First-principles data

At the r²SCAN+rVV10 level, HgAl2Te3Se [P1] shows a mean Bader charge (Hg) of 0.22 e, a mean Bader charge (Al) of 2.05 e, a mean Bader charge (Te) of -1.02 e and a mean Bader charge (Se) of -1.27 e.